{"formula": "TiGeSi(010) surface", "sg": "No. 15", "case": "12.5-Å-thick slab", "xc": "LDA", "calculated band gap [eV]": 0.0}